Computed values

Calculations on the reaction Mo(N(CH3)2)4(g) + 4 (CH3)2NNH2(g) → Mo(s) + 4 CH3NCH2(g) + 8 HCN(g) + 14 H2(g) with RPBE//rev-vdW-DF2 (remark: this method missed its lab check, putting depositions too far uphill) yield an electronic reaction energy of 12.30 eV, a reaction free energy with each gas at 1 bar (200 °C) of -5.47 eV, a reaction free energy with each gas at 1 bar (300 °C) of -8.40 eV and a reaction free energy with each gas at 1 bar (400 °C) of -11.36 eV.